Computed values

HSEsol predicts that the (10-11) surface of trigonal Mg2In7 (P-31m, #162) (d_slab = 8.4 Å) (remark: doubtful: it includes the strain energy of another functional's geometry) has a surface energy of 0.44 J/m².
EAM (force field) gives the (11-20) surface of rhombohedral NiCu3 (R-3m, #166) (d_slab = 3.7 Å) a surface energy of 2.52 J/m².
PET-MAD-S 1.6 (machine-learned potential) predicts that the (110) surface of tetragonal ScZrRuIn (P4mm, #99) (d_slab = 4.5 Å) has a surface energy of 1.37 J/m².
HSE predicts that the (110) surface of Hf2Nb2CN3 (P2/m) (13.3 Å film) (remark: doubtful: it includes the strain energy of another functional's geometry) has a surface energy of 2.11 J/m².
MACE-MPA-0 (machine-learned potential) predicts that the (100) surface of tetragonal TaNbSe8 (P422, #89) (d_slab = 5.9 Å) has a surface energy of 0.06 J/m².
EAM (force field) predicts that the (110) surface of Ti4Ta4W3 (C2/m) (4.5 Å film) has a surface energy of 2.01 J/m².
WC predicts that the (010) surface of orthorhombic Mg4La2PtPd (Amm2, #38) (d_slab = 4.3 Å) (remark: doubtful: it includes the strain energy of another functional's geometry) has a surface energy of 1.08 J/m².
GGA-PBEsol predicts that the (110) surface of tetragonal V2MoCr (P4/mmm, #123) (d_slab = 4.2 Å) has a surface energy of 3.04 J/m².
r²SCAN+D3(BJ) predicts that the (100) surface of tetragonal CaMgPt2Al (I-4m2, #119) (d_slab = 12.3 Å) (remark: doubtful: it includes the strain energy of another functional's geometry) has a surface energy of 1.40 J/m².
HSE gives the (100) surface of orthorhombic Rb2PdSe2 (Immm, #71) (d_slab = 3.8 Å) (remark: doubtful: it includes the strain energy of another functional's geometry) a surface energy of 0.58 J/m².
vdW-DF-C09 predicts that the (100) surface of TiMnO4 (I-4m2) (3.7 Å film) (remark: doubtful: it includes the strain energy of another functional's geometry) has a surface energy of 0.88 J/m².
WC predicts that the (11-20) surface of hexagonal BaIr (P63/mmc, #194) (d_slab = 7.9 Å) (remark: doubtful: it includes the strain energy of another functional's geometry) has a surface energy of 1.03 J/m².
DFT-LDA predicts that the (010) surface of monoclinic YO2 (C2/m, #12) (d_slab = 3.7 Å) (remark: doubtful: it includes the strain energy of another functional's geometry) has a surface energy of 1.41 J/m².
GGA-PBEsol predicts that the (010) surface of orthorhombic Ca2SnSe4 (Pbam, #55) (d_slab = 17.5 Å) has a surface energy of 0.62 J/m².
GGA-PBEsol gives the (100) surface of tetragonal MgPt2In (I4/mmm, #139) (d_slab = 4.2 Å) a surface energy of 1.34 J/m².
GGA-PBEsol gives the (001) surface of cubic Al5S8 (F-43m, #216) (d_slab = 14.7 Å) a surface energy of 0.21 J/m².